Computed values

crystal; space group; system; theory; remark; thermopower at 600 K for a doping level of 1e+18 cm⁻³ [μV/K]; thermopower at 600 K for a doping level of 1e+19 cm⁻³ [μV/K]; thermopower at 600 K for a doping level of 1e+20 cm⁻³ [μV/K]; thermopower at 600 K for a doping level of 1e+21 cm⁻³ [μV/K]
Ca5Ge2N6; C2/c, #15; hole-type charge carriers; HSE06+SOC; -; 695; 497; 300; 120
F6GaLa; Fm-3m, #225; n-type carriers; r2SCAN+SOC; The electrons are so heavy that they may hop rather than move in bands, which the calculation assumes; -877; -679; -481; -284
BaMg2P2; P-3m1, #164; hole-type charge carriers; HSE06+SOC; -; 661; 463; 272; 115
CdNaSb; Pnma, #62; n-type carriers; r2SCAN+SOC; The undoped crystal's own electrons and holes change the coefficient by 10 μV/K or more up to 10¹⁹ per cm³ at 600 K and up to 10¹⁹ at 900 K, and the second set's often at heavier doping and lower temperature too. Those values hang on the gap, and on giving electrons and holes the same relaxation time. r2SCAN usually makes a gap too narrow. HSE06 gives these bands a gap of 0.43 eV; -231; -250; -112; -60
As2Zn; P2_1/c, #14; n-type carriers; HSE06+SOC; -; -407; -230; -142; -68
Ba3Rh(CN)3; P63/m; holes; HSE06+SOC; -; 731; 534; 335; 133
Sr3Lu4O9; R3; holes; r2SCAN+SOC; The holes are so heavy that they may hop rather than move in bands, which the calculation assumes; 791; 592; 394; 199
2H-LiNbS2; P63/mmc; electrons; r2SCAN+SOC; The undoped crystal's own electrons and holes change the coefficient by 10 μV/K or more up to 10¹⁹ per cm³ at 900 K, and the second set's often at heavier doping and lower temperature too. Those values hang on the gap, and on giving electrons and holes the same relaxation time. r2SCAN usually makes a gap too narrow. HSE06 gives these bands a gap of 1.13 eV; -681; -485; -291; -122